Simulation summary

formula & case & functional & remark & O 1s BE (vs. E$_{vac}$ of the adsorbate-free surface, one-point calibration to experiment) [eV] & ΔE$_B$(O 1s) relative to the substrate line [eV] \\
\hline
α-cristobalite SiO$_2$(101) surface with 4.9 single silanol groups per nm² & O atom (in C2H8GaHfO3; bonded to Ga and Hf; accepting an H bond from O) of the adsorbed product of the step Hf-O-H* + GaMe3 → Hf-O-GaMe2* + CH4 (earlier: HfCl4 binds at O-H and loses Cl as HCl, then H2O replaces the grafted group's Cl with OH, releasing HCl (three times)), coverage 0.61 × 10¹⁴ cm⁻² & PBEsol ΔSCF on r2SCAN+rVV10 geometries & its lab check passed, but had no case like this; the product may have lower forms & 535.91 & -2.03 \\